Task: estimate the r2SCAN meta-GGA result for rhombohedral Al1 Cu2 Sr2 (R$\bar{3}$m) (-1.2% (0001) biaxial strain) (remark: doubtful).
Answer: strain-induced change in total energy 3.361 meV atom⁻¹

Q: What does r2SCAN meta-GGA give for monteponite (CdO) (+1% (001) biaxial strain)?
A: The strain-induced change in total energy is 1.686 meV atom⁻¹, the mean in-plane stress σ$_{∥}$ (positive = tensile) is 2.024 GPa and the density of states within about 0.2 eV of the Fermi energy is 0.054 states/eV per atom.

Task: estimate the PET-OMAD-S+D3(BJ) (machine-learned potential) result for cubic Hg3 S4 Sn1 (P$\bar{4}$3m) (-1% (001) biaxial strain).
Answer: strain-induced change in total energy -0.025 meV atom⁻¹ and mean in-plane stress σ$_{∥}$ (positive = tensile) -0.048 GPa

Task: estimate the HSE06 hybrid DFT result for tetragonal Au4 Ti1 (I4/m) (under biaxial strain of +2% in the (001) plane, other dimensions fixed).
Answer: strain-induced change in total energy 12.76 meV atom⁻¹ and mean in-plane stress σ$_{∥}$ (positive = tensile) 5.769 GPa